Calculated properties

When the dissociation of adsorbed AlClF into adsorbed AlCl and F on the Al/Ru-terminated RuAl(110) surface is calculated with harmonic transition-state theory on optB88-vdW//rev-vdW-DF2 (remark: the same calculation in rev-vdW-DF2 missed its lab check on barriers), the log10 of the forward rate constant in s⁻¹ (200 °C) is 6.7, the log10 of the forward rate constant in s⁻¹ (300 °C) is 7.8, the log10 of the forward rate constant in s⁻¹ (400 °C) is 8.5 and the log10 of the backward rate constant in s⁻¹ (300 °C, per site at unit coverages) is 12.5.
When the reaction Ni(tmeda)Cl2* + Si* → Ni(tmeda)Cl* + SiCl* on Ni/Si-terminated NiSi(111) precovered with 2.6 Si per nm² (1.54 nm² cell, tmeda: tetramethylethylenediamine) is calculated with harmonic transition-state theory on optB88-vdW//rev-vdW-DF2 (remark: the same calculation in rev-vdW-DF2 missed its lab check on clean surfaces' barriers; an adsorbed state may be short-lived; may be too fast, as any rise to the separated fragments isn't counted; further bonds break past the saddle), the log10 of the forward rate constant in s⁻¹ (200 °C, per site at unit coverages) is 7.7, the log10 of the forward rate constant in s⁻¹ (300 °C, per site at unit coverages) is 8.6 and the log10 of the forward rate constant in s⁻¹ (400 °C, per site at unit coverages) is 9.2.
When the reaction SiH3N(CH3)2* → SiH2N(CH3)2* + H* on Si-terminated C54-TiSi2(111) precovered with 3.9 (Cp) per nm² (supercell area of 1.82 nm²) is calculated with harmonic transition-state theory on RPBE//rev-vdW-DF2 (remark: it may split as it lands; the layer has a lower arrangement that the search missed; getting through the layer probably has a higher barrier; may be too fast, as any rise to the separated fragments isn't counted; the reactant is unbound in this method, so this means little), the log10 of the forward rate constant in s⁻¹ (200 °C) is -6.8, the log10 of the forward rate constant in s⁻¹ (300 °C) is -3.9 and the log10 of the forward rate constant in s⁻¹ (400 °C) is -1.8.
When the reaction Rh(EtCp)(cod)* + O* → Rh(cyclo[C(CHCH3)CHCHCHCH])(cod)* + OH* on Rh(100) (cod: 1,5-cyclooctadiene) is calculated with harmonic transition-state theory on rev-vdW-DF2 (remark: this method missed its lab check on barriers; an adsorbed state has a lower form, perhaps behind a barrier), the log10 of the forward rate constant in s⁻¹ (200 °C, per site at unit coverages) is 5.0, the log10 of the forward rate constant in s⁻¹ (300 °C, per site at unit coverages) is 6.3 and the log10 of the forward rate constant in s⁻¹ (400 °C, per site at unit coverages) is 7.1.
When Ir(100): BHOC(CH<sub>3</sub>)(CHC(CH<sub>3</sub>)(O))* -> BOC(CH<sub>3</sub>)(CHC(CH<sub>3</sub>)(O))* + H* is calculated with harmonic transition-state theory on r²SCAN+rVV10//rev-vdW-DF2 (remark: the same calculation in rev-vdW-DF2 missed its lab check on barriers; the saddle is mainly another motion than the bond's breaking), the log10 of the forward rate constant in s⁻¹ (200 °C) is 11.8, the log10 of the forward rate constant in s⁻¹ (300 °C) is 12.0, the log10 of the forward rate constant in s⁻¹ (400 °C) is 12.1 and the log10 of the backward rate constant in s⁻¹ (300 °C, per site at unit coverages) is 1.3.
When the dissociation of adsorbed MoO<sub>2</sub>I<sub>2</sub> into adsorbed MoO<sub>2</sub>I and I on I-precovered Mo(110) (5.3 I atoms per nm²) (supercell area of 1.12 nm²) is calculated with harmonic transition-state theory on RPBE//rev-vdW-DF2 (remark: the layer rearranges into a higher form than its reference, and a lower one may exist; no saddle, and the path may rise further; may be too fast, as any rise to the separated fragments isn't counted), the log10 of the forward rate constant in s⁻¹ (200 °C) is 7.1, the log10 of the forward rate constant in s⁻¹ (300 °C) is 8.1, the log10 of the forward rate constant in s⁻¹ (400 °C) is 8.7 and the log10 of the reaction probability per collision from the gas (300 °C, if the layer doesn't block it) is -8.2.
When splitting of chemisorbed NH<sub>3</sub> into adsorbed NH<sub>2</sub> and a hydrogen adatom on Al-terminated NiAl(100) is calculated with harmonic transition-state theory on optB88-vdW//rev-vdW-DF2 (remark: the same calculation in rev-vdW-DF2 missed its lab check on barriers), the log10 of the forward rate constant in s⁻¹ (200 °C) is 6.0, the log10 of the forward rate constant in s⁻¹ (300 °C) is 7.1, the log10 of the forward rate constant in s⁻¹ (400 °C) is 7.9, the log10 of the backward rate constant in s⁻¹ (300 °C, per site at unit coverages) is -2.7 and the log10 of the reaction probability per collision from the gas (300 °C) is 0.0.
We ran harmonic transition-state theory on r²SCAN+rVV10//rev-vdW-DF2 on the reaction N2H4* → NH2NH* + H* on Ru(0001) precovered with 2.9 tmm per nm² (1.02 nm² cell, tmm: trimethylenemethane) (remark: the same calculation in rev-vdW-DF2 missed its lab check on clean surfaces' barriers) and found that its log10 of the forward rate constant in s⁻¹ (200 °C) is 8.2, its log10 of the forward rate constant in s⁻¹ (300 °C) is 9.3, its log10 of the forward rate constant in s⁻¹ (400 °C) is 10.0 and its log10 of the backward rate constant in s⁻¹ (300 °C, per site at unit coverages) is 2.1.
We ran harmonic transition-state theory on r²SCAN+rVV10//rev-vdW-DF2 on MoO(OH)Cl<sub>2</sub>(ads) → MoO<sub>2</sub>Cl<sub>2</sub>(ads) + H(ads) on tetragonal MoSi<sub>2</sub>(110) (Mo/Si termination) (remark: the same calculation in rev-vdW-DF2 missed its lab check on barriers) and found that its log10 of the forward rate constant in s⁻¹ (200 °C) is 3.9, its log10 of the forward rate constant in s⁻¹ (300 °C) is 5.5, its log10 of the forward rate constant in s⁻¹ (400 °C) is 6.6 and its log10 of the backward rate constant in s⁻¹ (300 °C, per site at unit coverages) is 4.8.
When surface Rh(CH<sub>2</sub>CHCH<sub>2</sub>)(CO)<sub>2</sub> splitting into Rh(CO)<sub>2</sub> and CH<sub>2</sub>CHCH<sub>2</sub>, all adsorbed, on Al/Rh-terminated RhAl(110) precovered with 5.9 CH<sub>3</sub> per nm² (supercell area of 1.01 nm²) is calculated with harmonic transition-state theory on r²SCAN+rVV10//rev-vdW-DF2 (remark: the same calculation in rev-vdW-DF2 missed its lab check on clean surfaces' barriers; the barrier may be too high, as the path starts above the reactants' lowest state; the layer rearranges into a higher form than its reference, and a lower one may exist; the saddle is mainly another motion than the bond's breaking; may be too fast, as any rise to the separated fragments isn't counted), the log10 of the forward rate constant in s⁻¹ (200 °C) is -7.3, the log10 of the forward rate constant in s⁻¹ (300 °C) is -3.7, the log10 of the forward rate constant in s⁻¹ (400 °C) is -1.2 and the log10 of the reaction probability per collision from the gas (300 °C, if the layer doesn't block it) is -0.8.
We ran harmonic transition-state theory on rev-vdW-DF2 on the elementary step CH<sub>2</sub>CH(CH<sub>2</sub>)O* + * → CH<sub>2</sub>CH(CH)O* + H* on Pt(111) (remark: this method missed its lab check on barriers) and found that its log10 of the forward rate constant in s⁻¹ (200 °C) is 3.0, its log10 of the forward rate constant in s⁻¹ (300 °C) is 4.8, its log10 of the forward rate constant in s⁻¹ (400 °C) is 6.0 and its log10 of the backward rate constant in s⁻¹ (300 °C, per site at unit coverages) is 8.3.
When the reaction Co(tmeda)Cl2* → Co(CH3N(CH2)CH2CH2N(CH3)CH3)Cl2* + H* on Si-terminated CoSi2(111) (tmeda: tetramethylethylenediamine) is calculated with harmonic transition-state theory on RPBE//rev-vdW-DF2 (remark: the barrier may be far too high, as the path may not begin at the reactant's lowest pose), the log10 of the forward rate constant in s⁻¹ (200 °C) is 3.2, the log10 of the forward rate constant in s⁻¹ (300 °C) is 5.1 and the log10 of the forward rate constant in s⁻¹ (400 °C) is 6.4.
We ran harmonic transition-state theory on RPBE//rev-vdW-DF2 on the surface step Al(C<sub>2</sub>H<sub>5</sub>)<sub>3</sub>Cl* → Al(C<sub>2</sub>H<sub>5</sub>)<sub>2</sub>Cl* + C<sub>2</sub>H<sub>5</sub>* on aluminum/copper-terminated θ-CuAl<sub>2</sub>(101) (remark: an earlier saddle may be higher; only an estimate, as no saddle converged) and found that its log10 of the forward rate constant in s⁻¹ (200 °C) is 11.9, its log10 of the forward rate constant in s⁻¹ (300 °C) is 12.0, its log10 of the forward rate constant in s⁻¹ (400 °C) is 12.1 and its log10 of the backward rate constant in s⁻¹ (300 °C, per site at unit coverages) is 5.5.
We ran harmonic transition-state theory on RPBE//rev-vdW-DF2 on the reaction Ta((CH3)3CNH2)(NH)* → Ta(NH)* + (CH3)3CNH2* on N-terminated ε-TaN(10-11) and found that its log10 of the forward rate constant in s⁻¹ (200 °C) is 3.6, its log10 of the forward rate constant in s⁻¹ (300 °C) is 5.4, its log10 of the forward rate constant in s⁻¹ (400 °C) is 6.6 and its log10 of the backward rate constant in s⁻¹ (300 °C, per site at unit coverages) is 4.2.
We ran harmonic transition-state theory on RPBE//rev-vdW-DF2 on the reaction H2* → 2 H* on Al-terminated Al3Ta(110) precovered with 3.6 N(CH3)2 per nm² (1.4 nm² cell) (remark: the saddle is mainly another motion than the bond's breaking) and found that its log10 of the forward rate constant in s⁻¹ (200 °C) is -0.7, its log10 of the forward rate constant in s⁻¹ (300 °C) is 1.3, its log10 of the forward rate constant in s⁻¹ (400 °C) is 2.7, its log10 of the backward rate constant in s⁻¹ (300 °C, per site at unit coverages) is 1.0 and its log10 of the reaction probability per collision from the gas (300 °C, if the layer doesn't block it) is -11.2.
When the reaction HfH(cyclo[CCHCHCHCH])(NH)Cl* → Hf(cyclo[CCHCHCHCH])(NH)Cl* + H* on Hf/N-terminated HfN(100) is calculated with harmonic transition-state theory on optB88-vdW//rev-vdW-DF2 (remark: the same calculation in rev-vdW-DF2 missed its lab check on barriers), the log10 of the forward rate constant in s⁻¹ (200 °C) is 5.0, the log10 of the forward rate constant in s⁻¹ (300 °C) is 6.3, the log10 of the forward rate constant in s⁻¹ (400 °C) is 7.2 and the log10 of the backward rate constant in s⁻¹ (300 °C, per site at unit coverages) is 9.8.